## monoclinic ZrO2, H–Ta defect pair (H_i–Ta_Zr), charge 0, C1 symmetry, local vibrational mode: the highest of 3, mainly a stretch of Ta-H
PBEsol at r²SCAN's lattice results
harm. freq.: 1730 cm^-1

## gaseous MoO2Cl(NEtMe), name: chloro(ethylmethylamido)dioxomolybdenum
binary-encounter-Bethe (BEB) theory on Hartree-Fock orbitals with an ωB97M-V threshold results
remark: not checked against measurements; Hartree-Fock's electronic state may differ from DFT's
total electron ionization cross section at 10 eV: 0.0582 Å²
total electron ionization cross section at 12 eV: 0.309 Å²
total electron ionization cross section at 15 eV: 1.28 Å²
total electron ionization cross section at 20 eV: 4.91 Å²
total electron ionization cross section at 30 eV: 10.9 Å²
total electron ionization cross section at 50 eV: 16.5 Å²

## fcc Ir(111) / D513 Ni2Al3(11-20) junction, from bottom to top, interface supercell of 11:2 surface cells, strain no more than 2.6%, close-packed rows 2° off those of the crystal before
LAK + Landauer transport results
remark: the same calculation in r2SCAN missed its lab check on sharp joins of pure metals; an idealized interface
ASR (area-specific resistance): 1.55 fΩ m²
electron reflection coefficient R (mean), bottom Ir side incidence: 80.7 %
mean R for electrons entering the interface from the upper Ni2Al3: 32.3 %
conductance per area from the Landauer formula: 0.3644 ×10¹⁵ S/m²

## NH2 adsorbed on Hf/N-terminated HfN(100), slab cell with a surface area of 1.03 nm²
optB88-vdW//rev-vdW-DF2 results
remark: not checked against measurements; lies above a mixture of thinner and denser layers in rev-vdW-DF2; the program warned about an electronic state
E_form per adsorbate (mean, 3.9 nm⁻², reference states NH3(g), H2(g)): -1.34 eV
E_form per adsorbate (mean, 5.8 nm⁻², reference states NH3(g), H2(g)): -1.37 eV

## tantalum incorporated at one Al lattice site 1.1 Å beneath the Al3Ta(110) surface (Al-terminated)
RPBE on rescaled rev-vdW-DF2 geometries results
remark: the same calculation in rev-vdW-DF2 missed its lab check on pure metals
substitution energy of Ta for Al relative to bulk Ta and bulk Al: 0.80 eV
segregation energy E_seg with respect to the same type of site at a depth of 4.0 Å (negative if this site is favoured): -0.06 eV

## borophosphosilicate glass (Si28B6P4O75, B:P:Si = 3:2:14), reaction B-O + NH3 → B-NH2 + H-O of one molecule with one B-O bond, at a representative 1.35 Å B–O bond, attacked B coordinated by 3 O, leaving O by 1 B and 1 Si, B–O–Si angle 149°
r²SCAN+rVV10 results
remark: the glass is a bond-switching model; other bonds change too
ΔE_ZPE (free gas + empty glass → pre-reactive complex): 0.18 eV

## monoclinic As2Se3 in P21/c, Mo on As's site, on the 4e site with 3 Se neighbours at a mean 2.43 Å
HSE06 results
remark: a lower state may be missing
spectral width of the emission at T = 300 K (e⁻ capture, initial q = +1): 0.35 eV

## electron-impact cracking of RuCl3(NH2) gas to RuCl2(NH2)⁺ + Cl + 2e⁻
r²SCAN-D4//ωB97X-D3(BJ) results
remark: not checked against measurements
0 K thermochemical threshold energy: 11.14 eV

## a-HfO2 slab with 6.7 surface OH per nm², H2O adsorbed on a full inhibitor layer of methanesulfonic acid (bound by MeSO3H + OH* → CH3SO3* + H2O; 4.2 per nm²), in-plane cell area 1.19 nm²
transition-state theory on HSE06-D3(BJ)//r²SCAN+rVV10 results
remark: r2SCAN+rVV10 missed its lab check on layers' densities and losses; one patch of a glass that a learned potential made
Arrhenius activation energy for molecular desorption (250 °C): 0.75 eV
common logarithm of k_des in s⁻¹ for the molecularly adsorbed species leaving intact at 150 °C: 7.7
common logarithm of k_des in s⁻¹ for the molecularly adsorbed species leaving intact at 250 °C: 9.4
common logarithm of k_des in s⁻¹ for the molecularly adsorbed species leaving intact at 350 °C: 10.5
common logarithm of k_des in s⁻¹ for the molecularly adsorbed species leaving intact at 450 °C: 11.3

## pristine (100) surface of TiN, reaction [C5H7O2]* + MoCp2H2 → H* + [C5H7O2]MoH(C5H5)2* (MoCp2H2 = bis(cyclopentadienyl)dihydridomolybdenum) at a full inhibitor layer of acetylacetone (enol) (bound by Hacac → C5H7O2* + ½ H2; 3.4 per nm²), less one molecule per cell,, in-plane cell area 1.78 nm²
rev-vdW-DF2//r²SCAN+rVV10 results
remark: not checked against measurements; a spectator ligand has slipped on or left its metal
final-state energy with products adsorbed, relative to reactants at infinite separation: 2.64 eV

## electron-impact fragmentation of WH2F gas into the cation WHF⁺ and the atomic anion H⁻
ωB97M-V//ωB97X-D3(BJ) results
remark: not checked against measurements
0 K thermochemical threshold energy: 10.57 eV

## amorphous In-Ga-Zn oxide (In:Ga:Zn = 3:1:1), O atom (neighbours In at 2.10 Å (which has 4 O), In at 2.24 Å (6 O), In at 2.44 Å (6 O), In at 2.46 Å (6 O); 3.37 Å from the defect) at an O vacancy (charge +1; the missing O was bonded to 4 In; nearest metals In at 2.1 Å, In at 2.2 Å, In at 2.6 Å, In at 2.6 Å and In at 3.7 Å)
r2SCAN results
remark: a learned potential made the glass; the structure isn't a minimum in HSE06; it may ionize in a larger cell; this form is never the stable one in HSE06
Ns↑ − Ns↓ in the atom's PAW sphere: 0.004 electrons
on-site p spin magnetisation within the PAW radius: 0.049 electrons

## bare TiSi2(001) in the C54 phase, tricarbonyl(trimethylenemethane)ruthenium adsorbed on a full inhibitor layer of butylphosphonic acid (bound by BuPO3H2 → PC4H10O3* + H*; 3.8 per nm²), less one molecule per cell,, 10 Pa gas pressure, 1.57 nm² cell
transition-state theory on rev-vdW-DF2//r²SCAN+rVV10 results
remark: not checked against measurements; the slab has a lower form; with estimated vibrations
common logarithm of the fraction of sites occupied by the intact molecule at equilibrium at 250 °C, disregarding reactions: -9.3

## hydroxylated bixbyite Y2O3(111) surface with 3.1 bridging OH groups per nm², surface Y atom (bonded to 6 O; 1.6 Å below the surface's top heavy atom; one of 13 alike)
r²SCAN on r²SCAN+rVV10 geometries results
net Bader charge of the yttrium atom in the ground state: 2.20 e
final-state partial charge on Y from Bader analysis, including the charge of the core hole: 2.49 e
spread of the Y 3d5/2 initial-state shifts across like atoms (highest minus lowest): 0.48 eV

## B2 RhAl
LAK results
remark: not checked against measurements
total Fermi surface area, summed over both spins: 17.0 Å⁻²
average Fermi velocity: 8.74 ×10⁵ m/s
DOS at EF: 0.211 states/(eV atom)

## amorphous mixed oxide of indium, gallium and zinc in the atomic proportions 5:1:3, O atom (neighbours Ga at 1.83 Å (which has 4 O), In at 2.03 Å (5 O), In at 2.15 Å (6 O)), non-defective cell, melt-quench realization 3, spectrum broadened by 1 eV, photon energies calibrated using the experimental ZnO peak
LAK with a full core hole on r²SCAN geometries results
remark: such values missed their lab check; a learned potential made the glass
rising-edge energy at 0.25 Mb in the O K-edge absorption spectrum: 531.99 eV
O K-edge XAS centroid (528–548 eV): 538.67 eV
O K-edge NEXAFS peak position (1st of 3): 535.1 eV
position of the 2nd of 3 oxygen K-edge absorption peaks: 541.8 eV
position of the 3rd of 3 oxygen K-edge X-ray absorption peaks: 545.7 eV

## ζ-Nb2O5, Cl atom occupying an O lattice site, site 8f (2 × Nb, mean bond length 1.94 Å)
HSE06 results
shortest Cl–Nb bond length, q = +1: 2.37 Å
displacement of Cl from the lattice site in charge state +1: 0.53 Å
shortest Cl–Nb bond length, q = 0: 2.35 Å
displacement of Cl from the lattice site in charge state 0: 0.61 Å

## Ni2In3 in P-3m1, #164, single-crystalline, (11-20) top surface, in-plane current with I ⟂ [0001], specularity parameter p = 0 at all surfaces
r²SCAN + a Boltzmann size-effect model results
remark: not checked against measurements; its bulk resistivity comes from a calculation that missed its lab check
resistivity at 295 K for a film thickness of 5 nm: 15.3 micro-ohm cm
resistivity at 295 K for a film thickness of 10 nm: 11.5 micro-ohm cm
resistivity at 295 K for a film thickness of 20 nm: 9.12 micro-ohm cm

## CH4 adsorbed on Rh(111) precovered with 4.0 CH per nm², 1.01 nm² cell
optB88-vdW//rev-vdW-DF2 results
remark: the same calculation in rev-vdW-DF2 missed its lab check on clean surfaces
adsorption energy E_ads (negative = bound): -0.22 eV
ΔE_ads relative to the clean surface (positive = weaker adsorption): -0.03 eV

## ZnO (P63mc) with Cd on 6.25% of the Zn sites (2.6×10²¹ cm⁻³), periodic array of neutral dopants, at the undoped r2SCAN lattice, no spin-orbit coupling
TASK on r²SCAN geometries results
remark: not checked against measurements
root-mean-square matrix element for electron scattering by dopants, multiplied by the cell volume, at wavevector transfer 0.60 Å⁻¹ and 1.05 eV from the band edge: 53 eV Å³

## Si(OEt)4 adsorbed on Si(110), with one H on each top Si atom, not dissociated, surface concentration 0.80E14 cm-2
HSE06-D3//r²SCAN+rVV10 results
remark: not checked against measurements
adsorption energy (negative if bound): -0.71 eV

## SF6 adsorbed on bare MgO(100), coverage 0.71 per nm², intact
HSE06-D3//r²SCAN+rVV10 results
remark: not checked against measurements
adsorption energy (negative if bound): -0.32 eV

## gas-phase reaction [Ga(NEt2)]2 → 2 Ga(NEt2)
r²SCAN-D4//PBE0-D3(BJ) results
remark: not checked against measurements
ΔH_298K of dissociation: 78.1 kJ mol⁻¹

## HfZrO4 in Pc, N on O's site next to Si on Hf's site, polar orthorhombic phase, Hf and Zr in alternate (001) planes, charge -1, on the O site with 2 Hf at 2.12 to 2.24 Å and 2 Zr at 2.15 to 2.26 Å
r2SCAN results
remark: such values missed their lab check, which had only other elements; the frozen core may make Hf's shifts 10 to 20% too large
Hf 4f XPS binding energy shift from the pristine host (initial-state approximation, one atom 3.0 Å away from the defect center): -0.45 eV

## flake-C10 adsorbed on Ru(10-15), flake-C10: two fused rings of six bare carbon atoms
r²SCAN+rVV10//rev-vdW-DF2 results
remark: the same calculation in rev-vdW-DF2 missed its lab check
energy of formation from CH4(g) and H2(g): 16.39 eV

## gaseous Ti(NMe2)3⁻, triplet, anion of: tris(dimethylamido)titanium
ωB97X-D3(BJ) results
remark: a ground state's spin is unsure
minimum Ti–N distance between central atom and ligand: 2.000 Å
longest centre–ligand distance r_max(Ti–N): 2.007 Å
narrowest N–Ti–N angle: 108 degrees
∠(N–Ti–N)_max: 127 degrees

## solid C15H30N3O6Sb (SMILES CCN(CC)C(=O)[O][Sb]([O]C(=O)N(CC)CC)[O]C(=O)N(CC)CC), molecular solid, R-3, 2 f.u. per primitive cell
rev-vdW-DF2 results
density ρ: 1.580 g/cm^3
lattice constant a: 14.421 Å
lattice constant c: 16.459 Å

## amorphous mixed oxide of indium, gallium and zinc in the atomic proportions 1:4:1, Ga atom (bonded to 5 O; 3.99 Å from the defect) at interstitial H (charge +1; as a hydroxyl; nearest metals Ga at 2.3 Å, Zn at 2.5 Å, Ga at 2.5 Å, Ga at 2.5 Å and Zn at 2.8 Å)
HSE06 on r²SCAN geometries results
remark: such values missed their lab check; a learned potential made the glass
nuclear quadrupole coupling constant C_Q of ⁷¹Ga: -17.6 MHz

## gas-phase dissociation InHMe2⁺ → InMe2 + H⁺
ωB97M-V//ωB97X-D3(BJ) results
remark: not checked against measurements
0 K dissociation energy: 8.12 eV

## HfCl4 adsorption complex on OH-covered amorphous Ta2O5, with 4.7 OH groups/nm², not dissociated, surface concentration 0.79E14 cm-2
HSE06-D3//r²SCAN+rVV10 results
remark: not checked against measurements; distant slab atoms move, so it may depend on the cell's size; one small patch, and a learned potential made the glass; the surface is metastable, as it has a lower form
adsorption energy (negative if bound): -2.34 eV

## a rearranged form of fluorinated β-Ga2O3(010), with terminal F and bridging F, after adsorbing 1.5 HF per nm², 1.37 nm² cell
r²SCAN+rVV10 results
remark: a rebuilt layer, which a real surface needn't reach; from a provisional projection
average ICOHP of intact back bonds to F and O before modification, for surface Ga that bonds to 1 added F: -4.77 eV
ICOHP averaged over the intact back bonds from surface Ga carrying 1 added F to its F and O neighbors, after modification: -3.85 eV

## breakdown of CH2CCH already adsorbed on iridium (111) into CH2C* and CH*
harmonic transition-state theory on RPBE//rev-vdW-DF2 results
log10 of the forward rate coefficient in s⁻¹ at 200 °C: 4.8
log10 of the forward rate coefficient in s⁻¹ at 300 °C: 6.3
log10 of the forward rate coefficient in s⁻¹ at 400 °C: 7.3
log10 of the reverse rate coefficient in s⁻¹ per surface site at 300 °C, for unit coverages of the reacting species: 0.3